Simulation summary

[r2SCAN+rVV10] orthorhombic InAlS3 (Cmc21): average atomic basin volume of indium from Bader analysis = 17.6 Å3, average atomic basin volume of aluminum from Bader analysis = 5.1 Å3, average atomic basin volume of sulfur from Bader analysis = 27.3 Å3
[r²SCAN] tetragonal ZrTiGe2Sb2 (P4mm): Zr 4d partial density of states at the Fermi level per eV per Zr atom = 0.59, Ti 3d partial density of states at the Fermi level per eV per Ti atom = 0.77, Ge 4s partial density of states at the Fermi level per eV per Ge atom = 0.017, Ge 4p partial density of states at the Fermi level per eV per Ge atom = 0.14, Sb 5s partial density of states at the Fermi level per eV per Sb atom = 0.010, Sb 5p partial density of states at the Fermi level per eV per Sb atom = 0.22
[r²SCAN] CaMg2Cu4 (I4/mmm): real permittivity ε′ at 633 nm = -18, imaginary permittivity ε″ at 633 nm = 9.9
[r²SCAN] Pd9Zn2Bi (P4/mmm): Pd 4d partial density of states at the Fermi level per eV per Pd atom = 0.87, Zn 3d partial density of states at the Fermi level per eV per Zn atom = 0.012, Bi 6s partial density of states at the Fermi level per eV per Bi atom = 0.035, Bi 6p partial density of states at the Fermi level per eV per Bi atom = 0.23
[r²SCAN] tetragonal BaCoGa6 (P4/mmm): E_f = -0.32 eV per atom
[r²SCAN] MnNi4Zn (C2/m): Mn local moment = 3.55 μ_B, Zn local moment = -0.03 μ_B
[r²SCAN] trigonal RuRh (P-3m1): N(E_F) = 1.02 per eV per atom
[r2SCAN+rVV10] tetragonal RbK2VSe4 (I-42m): mean atomic volume = 31.4 Å3/atom
[r²SCAN] monoclinic Ni2ZnP2 (C2/m): ρλ along the worst axis = 15.6 ×10⁻¹⁶ Ω m²
[r2SCAN+rVV10 shifted to the HSE06 gap] triclinic C34H42Cl2N2 (P-1): long-wavelength refractive index = 1.70, electronic dielectric constant = 2.90, refractive index at 589 nm = 1.73, Δn (long-wavelength limit) = 0.183, double refraction for 589 nm light = 0.206, reciprocal dispersive power = 37
[r2SCAN+rVV10] CsTlTe (C2/m): calculated minimum direct energy gap = 1.69 eV, calculated band gap with SOC = 1.31 eV
[r²SCAN] tetragonal Np2Be4AlSi3 (P-4m2): spontaneous magnetization = 0.66 T, spin polarisation at the Fermi level = 19 %
[r²SCAN] tetragonal ScMg4Zr2 (I4/mmm): number of interstitial electrons per formula unit = 0.13
[r²SCAN] monoclinic Sc3MgN (Cm): Sc 3d partial density of states at the Fermi level per eV per Sc atom = 0.93, N 2p partial density of states at the Fermi level per eV per N atom = 0.047
[r²SCAN] cubic Sc4PdAl12 (Im-3m): distance between the nearest palladium and aluminum atoms = 2.44 angstrom, minimum Al–Al interatomic distance = 2.73 angstrom, distance between the nearest scandium and aluminum atoms = 2.96 angstrom
[r²SCAN] tetragonal FeAgGa (P4/nmm): Fe local moment = 2.55 μ_B, Ga local moment = -0.05 μ_B